Simulation summary

ScIn2VO6 (R3) was studied in r2SCAN+U, where its density-of-states mass of conduction electrons equals 0.49 m0, its effective conduction band density of states (300 K) equals 8.6e+18 cm^-3, its energy separation to the next conduction band of the same spin equals 0.27 eV, its valence-band hole effective mass equals 7.4 m0, its m*_DOS,h equals 8.6 m0 and its effective DOS Nv (T = 300 K) equals 6.4e+20 cm^-3.

Within r2SCAN, Hf2TiPdN (P4/mmm) is found to have a reflectance at 450 nm of 50 %, a reflectance at 550 nm of 50 %, a reflectance at 633 nm of 48 % and a reflectance at 650 nm of 50 %.

Within r2SCAN+rVV10, C11H8O4 (P-1) is found to have a CB effective mass me* at 10° from the a* direction of 1.7 m0, an electron effective mass in a direction tilted 14 degrees from the perpendicular to the ab plane of 7.3 m0 and an electron effective mass at 9° from the b axis of 45 m0.

Within r2SCAN+rVV10, NaAgMnTe3 (P21/m) is found to have a 5p orbital population per Te atom (occupied states) of 4.6 and an occupied Te 5p band center relative to the Fermi level of -2.64 eV.